{"compound": "Mg-Y-Cu compound MgYCu4", "space_group": "F-43m", "method": "optB88-vdW", "D(E) averaged from about 0.4 eV below to about 0.4 eV above EF [states/eV per atom]": 0.448}
{"compound": "W-Ru-Ni compound WRu2Ni", "space_group": "P4/mmm", "system": "Co_Ni defect, 1 in every 8 substituted", "method": "hybrid DFT (HSE06)", "D(E) averaged from about 0.4 eV below to about 0.4 eV above EF [states/eV per atom]": 0.353}
{"compound": "Pt2Si", "space_group": "I4/mmm", "system": "Pb substituting for Pt, 1 in 16", "method": "vdW-DF-C09", "D(E) averaged from about 0.4 eV below to about 0.4 eV above EF [states/eV per atom]": 0.367}
{"compound": "barium scandium titanium oxide (Ba3ScTi2O9)", "space_group": "P-3m1", "method": "SOGGA", "D(E) averaged from about 0.4 eV below to about 0.4 eV above EF [states/eV per atom]": 0.522, "spin polarization near the Fermi level [%]": -22.64, "max. atomic spin moment ms [μB]": 0.136}
{"compound": "Ti-Pd-In compound TiPd6In", "space_group": "P4/mmm", "system": "In_Ti^{×} defect, calculated in a cell of 32 atoms", "method": "DFT (r2SCAN)", "D(E) averaged from about 0.4 eV below to about 0.4 eV above EF [states/eV per atom]": 0.548}
{"compound": "Ti3W5", "space_group": "C2/m", "system": "neutral W vacancy (next to 2 Ti and 6 W), 24-atom cell", "method": "r2SCAN+SOC", "D(E) averaged from about 0.4 eV below to about 0.4 eV above EF [states/eV per atom]": 0.976}
{"compound": "Ta2MoGa2", "space_group": "P4/mbm", "method": "BLYP", "D(E) averaged from about 0.4 eV below to about 0.4 eV above EF [states/eV per atom]": 0.388}
{"compound": "Y-Ti-Co compound YTi2Co2", "space_group": "I4/mmm", "system": "Ni_Co defect, 1 in every 10 substituted", "method": "DFT (r2SCAN)", "D(E) averaged from about 0.4 eV below to about 0.4 eV above EF [states/eV per atom]": 0.759}
{"compound": "copper chromium telluride (CuCr2Te4)", "space_group": "I41/amd", "measured": "CuCr2Te4 (spinel, Fd-3m): ordered moment = 3.1118 μB (for Cr, 4.2 K, B site)", "method": "r2SCAN+rVV10", "D(E) averaged from about 0.4 eV below to about 0.4 eV above EF [states/eV per atom]": 0.281, "spin polarization near the Fermi level [%]": 27.64, "max. atomic spin moment ms [μB]": 3.214}
{"compound": "Fe-Co compound Fe2Co", "space_group": "P-3m1", "method": "DFT (LDA)", "D(E) averaged from about 0.4 eV below to about 0.4 eV above EF [states/eV per atom]": 1.077, "spin polarization near the Fermi level [%]": -29.00, "max. atomic spin moment ms [μB]": 2.417}
{"compound": "Ni-Cu-Al compound NiCu3Al2", "space_group": "P3m1", "method": "HISS", "D(E) averaged from about 0.4 eV below to about 0.4 eV above EF [states/eV per atom]": 0.293}
{"compound": "yttrium palladium silicide (YPd5Si)", "space_group": "P4/mmm", "system": "V_Si^{×} defect, calculated in a cell of 28 atoms", "method": "hybrid DFT (HSE06)", "D(E) averaged from about 0.4 eV below to about 0.4 eV above EF [states/eV per atom]": 0.242}
{"compound": "V-Cr-Mo compound V4CrMo4", "space_group": "C2/m", "method": "DFT (r2SCAN)", "D(E) averaged from about 0.4 eV below to about 0.4 eV above EF [states/eV per atom]": 0.711, "formation energy referenced to the C2/m phases of V4Mo5 and V4Cr5 [meV/atom]": 23.06}
{"compound": "Hf-Zr-Ir-Zn compound HfZrIr4Zn2", "space_group": "P4/mmm", "system": "Ta_Zr defect, 1 in every 4 substituted", "method": "r2SCAN+SOC", "remark": "doubtful", "D(E) averaged from about 0.4 eV below to about 0.4 eV above EF [states/eV per atom]": 0.365}
{"compound": "Zr3GeN2", "space_group": "P63/mmc", "system": "neutral Ge vacancy, 36-atom cell", "method": "hybrid DFT (HSE06)", "D(E) averaged from about 0.4 eV below to about 0.4 eV above EF [states/eV per atom]": 0.306}
{"compound": "hafnium titanium nickel silicide (HfTi3Ni3Si5)", "space_group": "Pm", "system": "Si_Ti^{×} defect (next to 3 Ni, 7 Si and 2 Ti), calculated in a cell of 24 atoms", "method": "DFT (r2SCAN)", "remark": "doubtful: a label or description may not fit the structure that was computed", "D(E) averaged from about 0.4 eV below to about 0.4 eV above EF [states/eV per atom]": 0.540}
{"compound": "Ir-Co-Ni-Al compound IrCoNi2Al4", "space_group": "R-3m", "method": "DFT (PBEsol)", "D(E) averaged from about 0.4 eV below to about 0.4 eV above EF [states/eV per atom]": 0.543, "spin polarization near the Fermi level [%]": -6.52, "max. atomic spin moment ms [μB]": 0.370}
{"compound": "Ir-Co-Ni compound IrCo6Ni5", "space_group": "Cmmm", "system": "V_Ni^{×} defect (site 3 of 3), calculated in a cell of 36 atoms", "method": "DFT (PBEsol)", "D(E) averaged from about 0.4 eV below to about 0.4 eV above EF [states/eV per atom]": 1.266, "spin polarization near the Fermi level [%]": -50.52, "M_tot per cell [μB]": 40.79, "max. atomic spin moment ms [μB]": 1.736}
{"compound": "BaMg8Al4", "space_group": "I4/mmm", "method": "r2SCAN+D3(BJ)+SOC", "D(E) averaged from about 0.4 eV below to about 0.4 eV above EF [states/eV per atom]": 0.365}
{"compound": "Ag-In-Sn compound Ag5InSn", "space_group": "P4/mmm", "method": "DFT (PBEsol)", "D(E) averaged from about 0.4 eV below to about 0.4 eV above EF [states/eV per atom]": 0.368}
{"compound": "W-Ni-Ga compound WNi6Ga", "space_group": "P4/mmm", "system": "V_Ga^{×} defect, calculated in a cell of 32 atoms", "method": "DFT (r2SCAN)", "D(E) averaged from about 0.4 eV below to about 0.4 eV above EF [states/eV per atom]": 0.604}
{"compound": "strontium copper oxide (Sr2Cu3O5)", "space_group": "Cmmm", "system": "Ag_Sr defect, 1 in every 8 substituted", "method": "SOGGA", "D(E) averaged from about 0.4 eV below to about 0.4 eV above EF [states/eV per atom]": 0.321}
{"compound": "scandium copper silicide (Sc2CuSi3)", "space_group": "Fmmm", "system": "Ti_Sc defect (next to 2 Cu and 10 Si), 1 in every 12 substituted", "method": "DFT (PBEsol)", "D(E) averaged from about 0.4 eV below to about 0.4 eV above EF [states/eV per atom]": 0.349}
{"compound": "yttrium nickel telluride (Y2Ni2Te)", "space_group": "P-6m2", "method": "r2SCAN+rVV10", "D(E) averaged from about 0.4 eV below to about 0.4 eV above EF [states/eV per atom]": 0.828}
{"compound": "Ca-Y-Al compound Ca3YAl8", "space_group": "P3m1", "method": "DFT (r2SCAN)", "D(E) averaged from about 0.4 eV below to about 0.4 eV above EF [states/eV per atom]": 0.489}
{"compound": "hafnium molybdenum arsenide (HfMoAs)", "space_group": "P31m", "system": "Ge_As defect (9-fold site), 1 in every 9 substituted", "method": "hybrid DFT (HSE06)", "D(E) averaged from about 0.4 eV below to about 0.4 eV above EF [states/eV per atom]": 0.389}
{"compound": "titanium nitride (Ti4N)", "space_group": "Pm-3m", "system": "V_Ti^{×} defect (12-fold site), calculated in a cell of 35 atoms", "method": "HSEsol", "D(E) averaged from about 0.4 eV below to about 0.4 eV above EF [states/eV per atom]": 0.652}
{"compound": "Hf4CN", "space_group": "Cmmm", "method": "mBEEF", "D(E) averaged from about 0.4 eV below to about 0.4 eV above EF [states/eV per atom]": 0.472}
{"compound": "L12 MnNi3", "measured": "ordered moment = 3.18 μB (Cu3Au type, ordered, for Mn, 298 K, neutron diffraction)", "method": "mBEEF", "D(E) averaged from about 0.4 eV below to about 0.4 eV above EF [states/eV per atom]": 0.598, "spin polarization near the Fermi level [%]": -17.71, "max. atomic spin moment ms [μB]": 3.622}
{"compound": "cadmium zinc oxide (Cd7ZnO8)", "space_group": "P4/mmm", "method": "SCAN", "remark": "doubtful: the average over energy may be far from the value at the Fermi level itself, and can even change the other way", "D(E) averaged from about 0.4 eV below to about 0.4 eV above EF [states/eV per atom]": 0.164}
{"compound": "Sc-Rh-Ga compound Sc2Rh3Ga", "space_group": "P-3m1", "method": "DFT (PBEsol)", "D(E) averaged from about 0.4 eV below to about 0.4 eV above EF [states/eV per atom]": 0.292, "Hill-averaged shear modulus GH [GPa]": 74.55, "VRH-averaged elastic modulus E [GPa]": 195.5, "elastic stiffness coefficient c11 [GPa]": 270.8, "elastic stiffness coefficient c12 [GPa]": 124.2, "elastic stiffness coefficient c13 [GPa]": 122.2}
{"compound": "Sc-Co-Ni compound Sc4CoNi3", "space_group": "P4/mmm", "system": "Al_Ni defect (site 2 of 2), 1 in every 12 substituted", "method": "MS-B86bl", "D(E) averaged from about 0.4 eV below to about 0.4 eV above EF [states/eV per atom]": 0.607, "spin polarization near the Fermi level [%]": 2.39, "max. atomic spin moment ms [μB]": 1.067}